Simulation summary

According to r2SCAN, hexagonal Ca2Mg2CuP3 in No. 194 (600 K) has a κL along a in a single 100 nm grain of 2.5 W/(m K), a lattice thermal conductivity κL of an individual 100 nm crystallite along the b axis of 2.5 W/(m K) and a lattice contribution to the thermal conductivity along c within one grain of size 100 nm of 1.5 W/(m K).
According to r²SCAN + SOC, 3R-CaSi2 in No. 166 (remark: The undoped crystal's own electrons and holes change the coefficient by 10 μV/K or more up to 10²⁰ per cm³ at 300 K, up to 10²¹ at 600 K and up to 10²¹ at 900 K, and the second set's often at heavier doping and lower temperature too. Those values, of which some even have their sign reversed, hang on the overlap, and on giving electrons and holes the same relaxation time. r2SCAN can close a real gap) has an intrinsic electrical conductivity in the a direction divided by the relaxation time at 300 K of 69 ×10¹⁸ per Ω m s, an intrinsic electrical conductivity in the a direction divided by the relaxation time at 600 K of 72 ×10¹⁸ per Ω m s, an intrinsic electrical conductivity in the a direction divided by the relaxation time at 900 K of 75 ×10¹⁸ per Ω m s, a σcc/τ at zero doping and T = 300 K of 130 ×10¹⁸ per Ω m s, a σcc/τ at zero doping and T = 600 K of 130 ×10¹⁸ per Ω m s and a σcc/τ at zero doping and T = 900 K of 140 ×10¹⁸ per Ω m s.
At the r2SCAN level, tetragonal GaVO4 in No. 82 shows a n (E ⊥ c) of 1.665 and a refractive index for light polarized along the c axis of 1.680.
At the r²SCAN + SOC level, holes in Cu2MgSiSe4 in I-42m shows a S (300 K, doping 1e+18 cm⁻³) of 547 μV K⁻¹, a S (300 K, doping 1e+19 cm⁻³) of 353 μV K⁻¹, a S (300 K, doping 1e+20 cm⁻³) of 183 μV K⁻¹ and a S (300 K, doping 1e+21 cm⁻³) of 79 μV K⁻¹.